Q: What does HSE06-D3(BJ)//r2SCAN+rVV10 give for the reaction Ga(CH3)3(g) + H* → Ga(CH3)2* + CH4(g) (exchange with a surface group; the two bonds swap partners) at a surface Si atom on (110)-oriented Si surface capped with H atoms (1.25 nm² cell) (remark: its k-points omit Γ, so the gap may be too wide)?
A: The E_LUMO of the reacted slab vs. vacuum (any gas-phase product removed) is -2.88 eV.

Task: estimate the r2SCAN+rVV10 result for the etch step (*Ge)3GeCl + H2O(g) → (*Ge)3Ge(OH) + HCl(g) (H2O replacing Cl) on Ge(111) surface with each topmost Ge atom bonded to one Cl atom (1.25 nm² cell) (remark: its k-points omit Γ, so the gap may be too wide).
Answer: slab LUMO energy vs. vacuum after reaction, with any gas-phase product removed -4.84 eV

Task: estimate the HSE06-D3(BJ)//r2SCAN+rVV10 result for the reaction O-SiHCl2* + H → O-SiCl2* + H2 (hydrogen abstraction by a radical; following O-H* + SiHCl3 → O-SiHCl2* + HCl; the grafted Si is bonded to one O of the surface) on (101)-oriented alpha-cristobalite SiO2 with a silanol number of 4.9 OH/nm2 (all single silanols) (1.63 nm² cell).
Answer: E_LUMO of the reacted slab vs. vacuum (any gas-phase product removed) -3.70 eV